Calculated properties

Q: What does PBEsol give for VW$_{2}$ in Fmmm (biaxially strained by +0.8% in the (001) plane)?
A: The average volume per atom is 15 Å³/atom.